First-principles data

- Co3 Pt7 (C2/m, No. 12): PBEsol atomic volume 13.8 Å³ per atom